Calculated properties

Q: What does transition-state theory on rev-vdW-DF2//r²SCAN+rVV10 give for the reaction MoCl5 → MoCl4* + Cl* at a full inhibitor layer of butanethiol (bound by BuSH + OH* → C4H9S* + H2O; 4.1 per nm²) on a-WO3 surface (4.1 OH nm⁻²) representing the native oxide of tungsten (1.46 nm² surface unit cell, gas-phase pressure of 10 Pa) (remark: not checked against measurements; from a constrained structure, not a true saddle; one patch of a glass that a learned potential made; with estimated vibrations)?
A: The log10 k_fwd (k_fwd in s⁻¹, adsorbed reactant) at 400 °C is 12.9.

Task: estimate the r2SCAN result for the N_O defect in amorphous InGaZnO4 with a low mass density of 4.75 g cm⁻³ (charge +1, as N bonded to an O, with O bonded to In at 2.11 Å, and N bonded to Ga at 1.90 Å, In at 2.11 Å, In at 2.24 Å) (remark: a learned potential made the glass).
Answer: O–N bond distance 1.463 Å, highest harmonic LVM wavenumber of the defect in a rigid host 856 cm⁻¹, Bader charge on that O atom -0.80 e and Bader charge on that N atom -0.88 e

Q: What does r²SCAN+rVV10 give for H2O adsorbed on 4H-SiC(0001), with one H on each top Si atom (coverage 1.02 per nm², intact) (remark: not checked against measurements)?
A: The adsorption energy, negative when adsorption is favourable is -0.10 eV.

Q: What does r²SCAN+rVV10 give for the etch step (*NH)3SiF + H2O(g) → (*NH)2SiF(OH) + *NH2 (H2O breaking the Si-N back bond; NH in place of three of the site's O neighbours) on hydroxylated (101) surface of α-cristobalite SiO2 with 4.9 single silanol groups nm⁻² (1.63 nm² surface cell)?
A: The interatomic Si-O distance in the activated complex (bond made by the reaction) is 1.97 Å, the interatomic N-H distance in the activated complex (bond made by the reaction) is 1.25 Å, the O-H separation at the saddle point (bond broken in the reaction) is 1.26 Å, the Si-N separation at the saddle point (bond broken in the reaction) is 1.85 Å and the lower bound for the TS imaginary mode (magnitude) is 1061 cm⁻¹.

Task: estimate the rev-vdW-DF2 result for *SiH2F2 → *SiH2F + *F on Mo3Si(110) (Si-terminated).
Answer: d(Si–F) at the transition state for the bond being cleaved 2.20 Å, modulus of the imaginary harmonic frequency of the transition structure on a rigid slab 160 cm⁻¹, total net Bader charge of the adsorbed species in the TS geometry -0.98 e and zero-point vibrational energy correction to the forward reaction barrier -0.04 eV

Task: estimate the r²SCAN+rVV10 result for tricarbonyl(trimethylenemethane)ruthenium adsorbed on a full inhibitor layer of (dimethylamino)trimethylsilane (bound by SiMe3(NMe2) → SiC5H14N* + ½ H2; 2.0 per nm²), less one molecule per cell, on bare W(110) surface (1.48 nm² supercell).
Answer: shortest adsorbate–surface O–W distance (O of the adsorbate, W of the surface) 2.07 Å, shortest adsorbate–surface C–W distance (C of the adsorbate, W of the surface) 2.08 Å, precursor Ru height relative to the top of the undisturbed layer (highest heavy atom) -2.6 Å and total Bader charge of the adsorbed molecule -2.72 e

Task: estimate the HSE06 on r²SCAN geometries result for an O atom (bonded to 1 Ga and 3 Zn; 3.20 Å from the defect) at an O vacancy holding two H (charge 0; as two H on metals; the missing O was bonded to 2 Ga and 2 Zn; nearest metals Ga at 1.9 Å, Zn at 2.3 Å, Zn at 2.7 Å, Zn at 3.0 Å and Ga at 3.0 Å) in gallium zinc oxide (amorphous, 1 Ga per 1 Zn) (remark: such values missed their lab check; a learned potential made the glass).
Answer: ¹⁷O quadrupole coupling constant (C_Q) 1.91 MHz

Q: What does ωB97M-V//r²SCAN+rVV10 give for the reaction NH2* → NH* + H* (decomposition of an adsorbed fragment; the group's H moves to a surface N atom that is three or more bonds from its site, and its N atom bonds to a surface Al atom that is two bonds from its site) at two bonded surface atoms (Al-NH2 and N-H) on otherwise adsorbate-free AlN(10-10) surface (1.23 nm² surface cell) (remark: r2SCAN+rVV10 missed its lab check on barriers)?
A: The energy barrier measured from an intermediate is 1.71 eV and the reverse barrier height E_b,rev is 0.99 eV.

Task: estimate the r²SCAN+rVV10 result for a slab model of the tetragonal ZrO2 (001) surface (P42/nmc, free-standing, 4 cation layers) (each surface loses 2 O per 26 Å² cell and gains 2 F per O lost, hkl referred to a 3.6 × 3.6 × 5.2 Å cell) (remark: not checked against measurements; the film left that phase as it relaxed, and what it became depends on the search).
Answer: surface excess energy per unit area, averaged over the top and bottom surfaces and referenced to the crystal and free HF and H2O at 0 K -1.322 J/m², formation energy relative to bulk monoclinic P21/c and gas-phase HF and H2O at 0 K -472.1 meV per cation, reaction energy relative to the bare film per O replaced by 2 F, consuming HF and releasing H2O (negative if favorable) -2.380 eV and size of the vacuum-level shift from one face to the other 0.00 eV

Task: estimate the r²SCAN ΔSCF on r²SCAN+rVV10 geometries result for an N atom (bonded to 2 H and N, and to Si of the surface) of intact adsorbed N2H4 on Si(100)-(2×1) with the dangling bond of every dimer atom saturated by one F (adsorbed at an areal density of 0.85/nm²).
Answer: N 1s XPS binding energy referred to the vacuum level of the surface before adsorption and calibrated to a single measured peak 407.23 eV

Q: What does RPBE + defect scattering theory give for off-center Cl on the Al site in Pt2Al3 [P-3m1, #164] (Al(2d) site) (remark: not checked against measurements)?
A: The direction-averaged residual resistivity per atomic percent in the dilute limit is 33.4 μΩ cm per at.%.

Q: What does harmonic transition-state theory on r²SCAN+rVV10//rev-vdW-DF2 give for the reaction MoO2Cl2* → MoO2Cl* + Cl* on Mo/Si-terminated tetragonal MoSi2(110) (remark: the same calculation in rev-vdW-DF2 missed its lab check on barriers; it probably has a faster way to split)?
A: The log10 of the rate constant of the forward reaction in s⁻¹ at 200 °C is 9.3, the log10 of the rate constant of the forward reaction in s⁻¹ at 300 °C is 10.0, the log10 of the rate constant of the forward reaction in s⁻¹ at 400 °C is 10.5, the log10(k_rev/s⁻¹) at 300 °C, per site at unit coverages is 10.0 and the base-10 logarithm of the reactive sticking coefficient at 300 °C is 0.0.

Q: What does r²SCAN+rVV10 give for TiF4 on hydroxylated monoclinic HfO2(-111) with 2.3 terminal and 2.3 bridging OH per nm² (intact molecule, surface coverage 0.76 nm^-2) (remark: distant slab atoms move, so it may depend on the cell's size)?
A: The energy cost of deforming the surface to its adsorbed geometry is 1.55 eV, the adsorbate deformation energy is 2.07 eV, the interaction energy of adsorbate and substrate frozen in their adsorbed geometries is -6.64 eV, the E_ads,nl (nonlocal dispersion part of the adsorption energy) is -0.38 eV, the change in zero-point energy upon adsorption is 0.05 eV and the highest harmonic vibrational frequency of the adsorbate is 707 cm⁻¹.

Task: estimate the rev-vdW-DF2 result for HfBr3 [P63/mcm] (remark: has imaginary modes; open d shells are described poorly without a U).
Answer: minimum Br-Hf distance 2.679 Å and minimum Hf-Hf distance 3.052 Å

Q: What does r²SCAN+rVV10 give for W interstitial inside the layer of free-standing monolayer 2H-WTe2 (remark: such values missed their lab check)?
A: The (-/2-) defect level above the top of the valence band is 1.76 eV, the (-/2-) defect level below the bottom of the conduction band is -0.59 eV and the (-1/-2) charge transition level relative to the vacuum level is -3.11 eV.

Q: What does HSE06 give for a Si atom (bonded to 1 Si at 2.33 Å and 3 Ge at 2.38 Å; 8.7 Å into the Si0.75Ge0.25 from the interface) in a stack of SiO2 on Si0.75Ge0.25(110) strained to Si (remark: one small model of the interface)?
A: The IAO partial charge on Si in the ground state is 0.07 e.

Q: What does ωB97M(2)//PBE0-D3(BJ) give for the gas-phase reaction SnF4(CO) → SnF4 + CO (remark: not checked against measurements)?
A: The enthalpy of bond dissociation at 298 K is 23.1 kJ/mol.

Q: What does ωB97M-V//ωB97X-D3(BJ) give for the gas-phase reaction Si(CH3)3(OCH3) + SiH(OSiH3)3 → Si(CH3)3(Si(OSiH3)3) + CH3OH (second reactant: a molecular model of a hydride; surface modeled: silica) (remark: not checked against measurements)?
A: The enthalpy of activation at 298 K (singlet pathway, from separated reactants) is 268.0 kJ/mol.

Task: estimate the CCSD(T)//ωB97X-D3(BJ) result for electron-impact cracking of GeH2(GeH3) gas to GeH(GeH3)⁺ + H + 2e⁻ (remark: not checked against measurements).
Answer: thermodynamic threshold (T = 0 K) 10.77 eV

Task: estimate the r2SCAN result for Ga_Ru at the (10-12) CTB in Ru [P6_3/mmc, #194] (remark: not checked against measurements; the reference site may not be converged).
Answer: segregation energy at the smaller site in the fault plane (negative = bound) -0.568 eV

Q: What does LDA give for wurtzite AlN with a Sc cation site fraction of 41.7% and every dopant column along c fully occupied (σ = 0, Al28Sc20N48 cell, uniform +P → layered hexagonal → −P switching) (remark: not checked against measurements)?
A: The ferroelectric switching barrier is 31.8 meV per formula unit and the energy of the switched state relative to the initial state, with the dopant sites unchanged is -0.1 meV per formula unit.

Task: estimate the unimolecular rate theory on ωB97M-V//PBE0-D3(BJ) result for gaseous RuF4 (10 Pa partial pressure, N2 buffer gas at 100 Pa) (remark: this method missed its lab check on main-group rates).
Answer: log10 of an upper bound on the total one-step unimolecular decomposition rate in s⁻¹ at 100 °C -28.7, log10 of an upper bound on the total one-step unimolecular decomposition rate in s⁻¹ at 200 °C -19.6, log10 of an upper bound on the total one-step unimolecular decomposition rate in s⁻¹ at 300 °C -13.8, log10 of an upper bound on the total one-step unimolecular decomposition rate in s⁻¹ at 400 °C -9.8 and temperature for an upper-limit total one-step unimolecular decomposition rate of 0.01 s⁻¹ 780 °C

Q: What does ωB97M-V//ωB97X-D3(BJ) give for gaseous TiBr⁺ (triplet, cation of: titanium monobromide) (remark: the singlet is spin-contaminated, so the true gap is probably about twice this)?
A: The electronic energy of the singlet state with respect to the triplet state is 0.41 eV.

Task: estimate the PBE0-D3(BJ) result for gaseous MgCp2(NH2Me).
Answer: shortest Mg-C distance, centre to ligand 2.305 Å, upper end of the range of central Mg to ligand C distances 3.324 Å, central-atom-to-ligand Mg-N distance 2.125 Å, intrinsic atomic orbital charge on the central Mg 1.69 e and atoms-in-molecules (AIM) charge of the central Mg atom 1.70 e

Task: estimate the r²SCAN on r²SCAN+rVV10 geometries result for O in place of N at the 180° domain wall on (10-10) in wurtzite AlN (the zigzag inversion boundary IDB*, charge +1, one defect per 185 Å² of wall, wall moving held flat) (remark: not checked against measurements; uncorrected for its images' field, which can attract the wall).
Answer: easier-direction activation barrier for a domain-wall step across the defect 5.553 eV, activation energy of the single wall step that crosses the defect, taken in the harder direction 5.766 eV, overall energy barrier for the domain wall to pass the defect, easier direction 6.152 eV and overall activation energy for the domain wall to cross the defect, harder direction 6.152 eV

Q: What does r2SCAN give for non-crystalline In-Ga-Sn oxide with In, Ga and Sn in a 4:1:1 molar ratio (remark: a learned potential made the glass; not checked against measurements; sensitive to soft modes)?
A: The ionic part of the static dielectric constant is 11.9.

Task: estimate the HSE06 result for substitutional Cl at the O site in an amorphous SiO2 stack between Mo(110) electrodes with 1.8 extra O/nm² (site in the amorphous SiO2 film with 2 Si bonds, 8.7 Å from the electrode's outermost plane at interface 1, 8.9×10¹³ cm⁻²) (remark: one site in one model; the defect moves or rebonds away from this site; includes a wider rearrangement of the stack; a lone defect's would differ; not checked against measurements).
Answer: defect formation energy at the electrode Fermi level, referenced to Cl2 and O2 molecules 5.23 eV

Q: What does PBE0-D3(BJ)//ωB97X-D3(BJ) give for electron-impact cracking of FeBr2(CO) gas to FeBr2⁺ + CO + 2e⁻ (remark: not checked against measurements)?
A: The thermodynamic threshold (T = 0 K) is 10.27 eV.

Task: estimate the RPBE result for Ni at the coincidence interface of Ir(111) with Ti-terminated TiN(111) (one solute atom per 1.02 nm², matched at 16:13 surface cells, rotated by 13.9°, TiN strained by 0.8% and 0.8%) (remark: the same calculation in r2SCAN missed its lab check; an idealized interface, with no sites tried inside the TiN; the conductor would break within itself first).
Answer: Rice-Wang change in work of separation per solute atom, solute on the TiN fracture surface (negative if embrittling) 0.10 eV

Task: estimate the RPBE result for delafossite CoPdO2 [R-3m].
Answer: lattice parameter a (hexagonal setting) 2.892 Å and hexagonal lattice constant c 17.989 Å

Task: estimate the transition-state theory on ωB97M-V//r²SCAN+rVV10 result for the reaction O-H* + Mo(NtBu)2(NMe2)2 → O-Mo(NtBu)(NHtBu)(NMe2)2* (Mo(NtBu)2(NMe2)2 = bis(tert-butylimido)bis(dimethylamido)molybdenum) on a-Ta2O5 slab with 4.7 surface OH per nm² (1.27 nm² surface unit cell, gas-phase pressure of 10 Pa) (remark: r2SCAN+rVV10 missed its lab check on sticking probabilities; a lower, reacted state exists; crowded by its periodic images; one patch of a glass that a learned potential made; the slab has a lower form; with estimated vibrations).
Answer: log10 k_fwd (k_fwd in s⁻¹, adsorbed reactant) at 250 °C 4.4

Task: estimate the r²SCAN+rVV10 result for XeF2 adsorbed on Si0.5Ge0.5(100), with OH on each dimer's Si and H on its Ge, on alternate sides of the row (coverage 0.82 per nm², intact) (remark: one random arrangement of the alloy; at best metastable, as a reacted form is lower in r2SCAN+rVV10).
Answer: O-H(surf)···F hydrogen bond length (shortest, H···F) 1.75 Å and largest adsorption-induced change in Xe-F bond length 0.039 Å